DFT results

1. Al2Co (space group P-62m): vdW-DF-cx computed band gap 0.00 eV
2. Zn3CdSe2Te2 (space group Cm): HSE06 (remark: without LO-TO splitting) highest Γ-point phonon frequency 204 cm^-1
3. GaIrRuV (space group F-43m), at 1.5 GPa: r2SCAN frequency of the lowest Γ-point optical mode (negative values denote imaginary frequencies) 194.9 cm^-1
4. KAlO2 (space group C2): PBEsol mean distance d_avg of the 2 nearest atoms from the O site 1.786 Å
5. Mg4Sr4Si3Ge (space group Pm): r2SCAN formation energy per atom -0.51 eV atom⁻¹
6. BaAu2Si (space group Pmmn): HSE06 formation energy per atom -0.43 eV atom⁻¹
7. Be2Cs2Br3Cl3 (space group P1): PET-OMat-S (machine-learned potential) cell volume per atom 34.2 Å³ per atom
8. RbSbTe2 (space group R-3m): r2SCAN frequency of the lowest Γ-point optical mode (negative values denote imaginary frequencies) 49.46 cm^-1
9. CoMg2Sr3O6 (space group C2): HSE06 maximum local spin moment 2.529 Bohr magnetons, mixing energy relative to SrMgO2 and SrCoO2 in the P3121 structure -3.573 meV/atom
10. ZnCdMg2S4 (space group R3m): r2SCAN cell volume per atom 22.5 Å³ per atom
11. NiZnMg2 (space group P4/mmm): r2SCAN cell volume per atom 15.3 Å³ per atom
12. TaNiSi4 (space group R-3m): PET-OMat-S (machine-learned potential) elastic constant C44 85.16 GPa, Poisson's ratio (Hill) 0.301, longitudinal acoustic velocity (polycrystalline average) 5.846 km s⁻¹, shear sound speed (polycrystalline) 3.117 km s⁻¹, Debye temperature from elastic wave velocities 420.7 K
13. MgAl2Se4 (space group I-42m): r2SCAN (remark: without LO-TO splitting) highest Γ-point phonon frequency 419 cm^-1
14. PdRbCsCl4 (space group Pmmm): HSE06 computed lowest direct bandgap 3.369 eV
15. RhNaTe2 (space group R-3m): r2SCAN (remark: doubtful) average electronic part of the relative permittivity 15.45, long-wavelength refractive index n_∞ averaged over polarisation directions 3.931
16. AlN (space group F-43m), -3% uniaxial strain along [110], other dimensions held: optB88-vdW energy difference ΔE with respect to the unstrained lattice 12.61 meV/atom, axial stress under uniaxial loading (tensile positive) -13.05 GPa